Sn4Ge6S2Te7Se in Pm / PBEsol / strong-absorption edge at α = 10 × 10⁴ cm⁻¹ 0.761 eV / reflectance R at λ = 589 nm 75.58 % / n at 589 nm 3.560 / extinction coefficient at 589 nm 6.126 / n at 193 nm 1.058 / extinction coefficient at 193 nm 1.997
BaSr3Ge2As4 in P21 / HSE06 / strong-absorption edge at α = 10 × 10⁴ cm⁻¹ 1.691 eV / reflectance R at λ = 589 nm 35.50 % / n at 589 nm 3.668 / extinction coefficient at 589 nm 0.979 / n at 193 nm 1.520 / extinction coefficient at 193 nm 2.029
silver aluminum tin selenide (AgAlSnSe4) in Imma, #74 / OFR2 / strong-absorption edge at α = 10 × 10⁴ cm⁻¹ 1.933 eV / reflectance R at λ = 589 nm 28.82 % / n at 589 nm 3.230 / extinction coefficient at 589 nm 0.507 / n at 193 nm 1.655 / extinction coefficient at 193 nm 2.096
NaLiTi2Ir2Sn2 in P-4m2 / SCAN+rVV10 / strong-absorption edge at α = 10 × 10⁴ cm⁻¹ 1.705 eV / reflectance R at λ = 589 nm 56.08 % / n at 589 nm 6.000 / extinction coefficient at 589 nm 2.377 / n at 193 nm 1.858 / extinction coefficient at 193 nm 2.196
CdGeP2 chalcopyrite / TPSSh / strong-absorption edge at α = 10 × 10⁴ cm⁻¹ 2.430 eV / reflectance R at λ = 589 nm 34.35 % / n at 589 nm 3.823 / extinction coefficient at 589 nm 0.177 / n at 193 nm 1.823 / extinction coefficient at 193 nm 2.597; vs experiment: refractive index 3.15 (chalcopyrite, at 10600 nm)
SrGaTaO5 in C2/c / HSE06 / strong-absorption edge at α = 10 × 10⁴ cm⁻¹ 6.021 eV / reflectance R at λ = 589 nm 9.475 % / n at 589 nm 1.889 / extinction coefficient at 589 nm 0.000 / n at 193 nm 2.877 / extinction coefficient at 193 nm 0.668
O2Si in Ibam, #72 / r2SCAN / strong-absorption edge at α = 10 × 10⁴ cm⁻¹ 8.479 eV / reflectance R at λ = 589 nm 4.410 % / n at 589 nm 1.532 / extinction coefficient at 589 nm 0.000 / n at 193 nm 1.659 / extinction coefficient at 193 nm 0.000; vs experiment: O2Si (amorphous, fused quartz): refractive index 1.46 (visible)
BaClN3 in P21/m, #11 / r2SCAN / strong-absorption edge at α = 10 × 10⁴ cm⁻¹ 4.889 eV / reflectance R at λ = 589 nm 10.66 % / n at 589 nm 1.970 / extinction coefficient at 589 nm 0.000 / n at 193 nm 0.965 / extinction coefficient at 193 nm 1.128
sodium thallium niobium oxide (Na2TlNbO4) in I-42m, #121, neutral Ne interstitial, supercell of 32 atoms / r2SCAN / strong-absorption edge at α = 10 × 10⁴ cm⁻¹ 4.095 eV / reflectance R at λ = 589 nm 11.97 % / n at 589 nm 2.058 / extinction coefficient at 589 nm 0.000 / n at 193 nm 2.367 / extinction coefficient at 193 nm 1.189
SiSTe in P21/c / LDA / strong-absorption edge at α = 10 × 10⁴ cm⁻¹ 2.160 eV / reflectance R at λ = 589 nm 31.68 % / n at 589 nm 3.525 / extinction coefficient at 589 nm 0.407 / n at 193 nm 1.942 / extinction coefficient at 193 nm 1.943
cesium rubidium rhodium oxide (Cs3RbRhO4) in Cm, #8 / r2SCAN / strong-absorption edge at α = 10 × 10⁴ cm⁻¹ 1.958 eV / reflectance R at λ = 589 nm 23.80 % / n at 589 nm 2.662 / extinction coefficient at 589 nm 0.751 / n at 193 nm 1.715 / extinction coefficient at 193 nm 0.993
YOBr in P4/nmm / HSE06 / strong-absorption edge at α = 10 × 10⁴ cm⁻¹ 6.455 eV / reflectance R at λ = 589 nm 11.93 % / n at 589 nm 2.055 / extinction coefficient at 589 nm 0.000 / n at 193 nm 2.962 / extinction coefficient at 193 nm 0.129
InTaO4 in C2/m / r2SCAN / strong-absorption edge at α = 10 × 10⁴ cm⁻¹ 5.015 eV / reflectance R at λ = 589 nm 11.76 % / n at 589 nm 2.044 / extinction coefficient at 589 nm 0.000 / n at 193 nm 2.202
Ge4SeTe3 in Pm / B3PW91 (remark: doubtful) / strong-absorption edge at α = 10 × 10⁴ cm⁻¹ 1.340 eV / reflectance R at λ = 589 nm 66.58 % / n at 589 nm 7.145 / extinction coefficient at 589 nm 4.379 / n at 193 nm 1.429 / extinction coefficient at 193 nm 2.063
ordered CuGaTe1.5S0.5 in C2, #5 / r2SCAN / strong-absorption edge at α = 10 × 10⁴ cm⁻¹ 1.666 eV / reflectance R at λ = 589 nm 36.07 % / n at 589 nm 3.414 / extinction coefficient at 589 nm 1.371 / n at 193 nm 1.768 / extinction coefficient at 193 nm 2.184
andalusite-type Al2GeO5 / r2SCAN / strong-absorption edge at α = 10 × 10⁴ cm⁻¹ 6.176 eV / reflectance R at λ = 589 nm 6.672 % / n at 589 nm 1.696 / extinction coefficient at 589 nm 0.000 / n at 193 nm 1.966